First-principles data

Calculations on the (11-20) surface of Nb2CN (space group P-6m2) (8.9 Å film) with optB88-vdW (remark: doubtful: it includes the strain energy of another functional's geometry) yield a surface energy of 3.0 J/m².
With LDA, we obtain for the (010) surface of beta-Ag2Te (space group P21/c) (6.6 Å film) (remark: doubtful: it includes the strain energy of another functional's geometry) a surface energy of 0.4 J/m².
Calculations on a (001)-oriented surface of magnesia (MgO) (d_slab = 10.5 Å) with MACE-MPA-0 (machine-learned potential) yield a surface energy of 0.7 J/m². When the (001) surface of MgO (Fm-3m) is measured, the surface energy is 1.2 J/m² ((001) face, extrapolated to 0 K).
With r2SCAN+D3(BJ), we obtain for Li9Bi2Sb(001) (space group Immm) (d_slab = 14.0 Å) a surface energy of 0.7 J/m².